Computed values

tetragonal ordered Mo₀.₂₅W₀.₇₅Co₂ (space group P4̄m2, #115) was studied in PBEsol, where its lowest Γ-point phonon frequency excluding acoustic modes (imaginary reported as negative) equals -64.33 cm^-1.

Within SevenNet-0 (machine-learned potential), hexagonal ordered Ta₀.₅Nb₀.₅Ir₃ (space group P6̄m2, #187) (+3% biaxial strain in the (0001) plane) is found to have an average volume per atom of 15.4 Å³/atom.

Rh2ZnPdBi8 (space group Fmmm) was studied in HSE06, where its mean density of states in a window of roughly ±0.4 eV centred on EF equals 0.323 states/eV per atom.

Within HSE06, trigonal NbW₃Se₅Te₃ (space group P3m1, #156) (-3% uniaxial strain along [0001]) is found to have a mean density of states in a window of roughly ±0.4 eV centred on EF of 0.190 states/eV per atom.

Within OFR2, orthorhombic CaTi₂O₄ (space group Cmcm, #63) (+1% biaxial strain in the (001) plane) is found to have a mean density of states in a window of roughly ±0.4 eV centred on EF of 0.443 states/eV per atom.

WMo2S2Se4 (space group Cm) was studied in MS-B86bl, where its directionally averaged hole effective mass (harmonic mean) equals 0.931 m_0.

Experiment gives NiSi (Pnma) a formation enthalpy of -20.6 kcal/mol (298 K). orthorhombic NiSi (space group Pmmn, #59) was studied in RPA@r2SCAN, where its formation energy equals -0.33 eV/atom.

eta-UO₃ was studied in PBEsol, where its static εr equals 27.4.

Within r2SCAN, Cd2Zn4STe2Se3 (space group Cm) (-2% biaxial strain in the (001) plane) is found to have a ΔE vs. the undeformed cell of 7.616 meV atom⁻¹ and an average in-plane normal stress (+ tensile, − compressive) of -2.251 GPa.

Within r2SCAN, rhombohedral MgZn₆Te₇ (space group R3m, #160) (+1.5% biaxial strain in the (11-20) plane) is found to have a lattice parameter c of 76.01 angstrom, a crystal density of 5.207 g/cc, an average nearest-neighbour interatomic distance of 2.674 angstrom, a d_min(Mg–first shell) of 2.744 angstrom, a largest Mg–ligand distance in the first coordination shell of 2.833 angstrom and a strain along the (112̄0) plane normal of -1.000 %.

orthorhombic CuPTe₃ (space group Cmc2₁, #36) was studied in PBEsol, where its crystal density equals 6.167 g/cc, its average nearest-neighbour interatomic distance equals 2.619 angstrom, its lattice parameter a equals 4.133 angstrom, its unit-cell parameter b equals 18.21 angstrom, its lattice parameter c equals 6.830 angstrom and its average nearest-neighbor distance at the 6-coordinate P site equals 2.813 angstrom.

Within r2SCAN, triclinic Cu₂Mo₂O₇ (space group P1̄, #2) (remark: doubtful) is found to have a static εr of 19.9.

Within WC, orthorhombic Pd₃Cu₃Au₂ (space group Cmmm, #65) (+2% biaxial strain in the (001) plane) is found to have an average volume per atom of 14.3 Å³/atom.

Within r2SCAN, rhombohedral MgHg₃S₂Se₂ (space group R3m, #160) (+1% biaxial strain in the (0001) plane) is found to have a computed band gap of 0.00 eV.

tetragonal Li₂MnSnSe₄ (space group I4̄, #82) was studied in PET-OMat-S (machine-learned potential), where its average volume per atom equals 26.1 Å³/atom.

Y3Ni2MnAl3 (space group P-62m) was studied in PBEsol, where its average volume per atom equals 18.0 Å³/atom.

Within BEEF-vdW, VW8 (space group I4/mmm) is found to have an average volume per atom of 15.9 Å³/atom.

Within PET-OMAD-S (machine-learned potential), monoclinic AlGaSSe₂ (space group Cm, #8) (Cm order with 57% unlike pairs) is found to have a polycrystalline shear wave velocity of 2.340 km s⁻¹ and a θD from elastic constants of 268.5 K.

When CaTiO3 (perovskite, orthorhombic, Pnma) is measured, the refractive index is 2.38 (at 589 nm). Within HSE06+BSE, tetragonal CaTiO₃ (space group I4/mcm, #140) is found to have a binding energy E_bind of the lowest momentum-direct exciton of 0.491 eV and a 589 nm refractive index with excitonic contributions included of 2.474.

monoclinic C₂₈H₁₆S₂ (space group P2₁/c, #14) (at 4.5 GPa) was studied in rVV10 (remark: without LO-TO splitting), where its highest phonon wavenumber at q = 0 (without LO–TO splitting) equals 3236 cm^-1.

Within HSEsol, monoclinic Ir₃Ni₃Ge₂Si₂ (space group Cm, #8) is found to have a mean density of states in a window of roughly ±0.2 eV centred on EF of 0.400 states/eV per atom.

monoclinic Cr₂Cu₂SbS₆ (space group C2/m, #12) (spins 120° spiral) was studied in HSE06, where its largest local magnetic moment (spin contribution) equals 2.914 μB.

Within mBEEF, TaAlSi (space group P3112) is found to have a formation energy of -0.30 eV/atom.

Within HSE06+D3, trigonal ordered ZrS₀.₂Se₁.₈ (space group P3m1, #156) (at 1.5 GPa) is found to have an average volume per atom of 24.3 Å³/atom.

triclinic C₁₀H₄N₂S₂ (space group P1̄, #2) (at 2 GPa) was studied in LDA, where its directionally averaged hole effective mass (harmonic mean) equals 1.419 m_0.

YPd2Al (space group P63/mmc) was studied in PET-MAD-S 1.6 (machine-learned potential), where its K0 equals 104 GPa.

Within OFR2, cubic Ba₂FePtO₆ (space group Fm3̄m, #225) (+1.6% biaxial strain in the (110) plane, other dimensions held) is found to have a net magnetization of 0.60 Bohr magnetons per atom.

CoNi5Ti (space group I4mm) was studied in PET-OMat-S (machine-learned potential), where its lowest Γ-point phonon frequency excluding acoustic modes (imaginary reported as negative) equals 89.23 cm^-1.

orthorhombic Ti₅TaRu₆ (space group Cmmm, #65) (-3% biaxial strain in the (100) plane) was studied in AM05, where its computed band gap equals 0.00 eV.

orthorhombic CBrN (space group Pmmn, #59) (-0.8% biaxial strain in the (010) plane) was studied in HSE06+D3, where its computed band gap equals 6.50 eV.

tetragonal YLu₂Au₃ (space group P4/mmm, #123) was studied in mBEEF, where its mean density of states in a window of roughly ±0.2 eV centred on EF equals 0.482 states/eV per atom.

Within HSE06+D3(BJ), monoclinic HfZr₂VTe₈ (space group P2/m, #10) is found to have a net magnetization of 0.14 Bohr magnetons per atom.